With PET-OMat-S+D3(BJ) (machine-learned potential), we obtain for K2BaSnI6 (R3) a cell volume per atom of 47.5 Å³ per atom.